Computed values

YB4 in P4/mbm, tetragonal by PBE+D3 => lattice parameter along the a axis 7.049 Å, c-axis length 3.986 Å [observed: a = 7.09, c = 4.01 Å (tetragonal D1e)]
Cu2CoSnS4 in I-42m, tetragonal by optB88-vdW => lattice parameter along the a axis 5.418 Å, c-axis length 10.722 Å [observed: a = 5.402, c = 10.805 Å (stannite, 300 K)]